Calculated properties

IrPt10Rh [I4/mmm, no. 139]
functional: optB88-vdW
formation energy per atom: 0.01 eV atom⁻¹

AuGaNi2 [P4/mmm, no. 123], -1.2% biaxial strain in the (001) plane
functional: r²SCAN
remark: without LO-TO splitting
ω_max(Γ): 242 cm-1